DFT results

compound & symmetry & system & functional & remark & result \\
\hline
hydroxylated α-cristobalite SiO$_{2}$(101) (single silanols, 4.9 OH/nm²) & - & band of the symmetric Hf-Cl stretch of Cl bonded to Hf (one mode per cell) at the reacting site after the step Zn-O-H* + HfCl4 → Zn-O-HfCl3* + HCl (earlier: ZnMe2 binds at O-H and loses Me as CH4, then H2O replaces the grafted group's Me with OH, releasing CH4), 1.6 nm² supercell & GGA-PBEsol & such values missed their lab check in r2SCAN+rVV10; the product may have lower forms; less sure, as it couples to atoms that were held & harm. freq. 366 cm-1 \\
β-Si3N4(0001) with 6.0 NH2 and 6.0 NH per nm² & - & band of the twist of NH2 bonded to Hf and Si (mixed with the rock of NH2 bonded to Hf and Si; the lower in wavenumber of 2 such; 2 modes per cell) at the reacting site after the step N-HfCl3* + N2H4 → N-HfCl2(NHNH2)* + HCl (earlier: HfCl4 binds at N-H and loses Cl as HCl), 1.5 nm² cell & GGA-PBEsol & such values missed their lab check in r2SCAN+rVV10; the product may have lower forms & harmonic freq. (intensity-weighted avg.) 856 cm-1 \\
clean 2×1-reconstructed Si(001) surface & - & band of the rock of AsH2 bonded to Si (one mode per cell) at the reacting site after the step AsH3(g) → AsH2* + H* (at the two atoms of one dimer (bare Si and bare C)), 2.4 nm² supercell & rev-vdW-DF2 & the product may have lower forms & harm. freq. 610 cm-1 \\
monoclinic HfO2 & P21/c & C on O's site next to Sc on Hf's site, charge 0, at a 3-fold site of O, C1 symmetry, local vibrational mode: the only one, mainly a stretch of O-C & PBEsol at r2SCAN's lattice & its lab check passed, but had no case like this & harm. freq. 1088 cm-1 \\